Computed values

With PBEsol, we obtain for a single W adatom on the Cu(100) surface whose outermost layer is one-quarter Mn (remark: the adatom is metastable, as it's lower once it enters or rearranges the surface; functionals disagree on its spin; the added element's arrangement is assumed) a shortest adatom–Mn bond length at the global-minimum site of 2.03 Å, an adsorption height at the most stable site, measured from the clean surface's topmost atom of 1.39 Å, a QTAIM (Bader) charge at the minimum-energy site of 0.23 e and an adatom local spin magnetic moment, magnitude, by Hirshfeld analysis at the energetically most favourable site of 0.99 μB.